Calculated properties

r2SCAN meta-GGA gives B4 O13 Sr7 [C2/c] a computed smallest valence-to-conduction band separation at the same k-point of 4.69 eV.